Computed values

triclinic RbSeBr3 in P1, No. 1 / r2SCAN+rVV10 shifted to the HSE06 gap / refractive index at 589 nm (at 45° from a) 2.30 / refractive index at 589 nm (at 16° from c) 2.42 / refractive index at 589 nm (at 30° from b) 2.82
rhombohedral RbBiTe2 in R-3m, No. 166 / r2SCAN shifted to the HSE06 gap+SOC / refractive index at 589 nm (across c) 3.96 / refractive index at 589 nm (along c) 3.83
monoclinic Bi2MgPtO6 in P2_1/c, No. 14 / r2SCAN shifted to the HSE06 gap / refractive index at 589 nm (along b) 2.54 / refractive index at 589 nm (perpendicular to the ab plane) 2.55 / refractive index at 589 nm (along a) 2.73
Rb2AgAsS4 in Fddd / r2SCAN+rVV10 shifted to the HSE06 gap / refractive index at 589 nm (along a) 2.19 / refractive index at 589 nm (along b) 2.07 / refractive index at 589 nm (along c) 2.06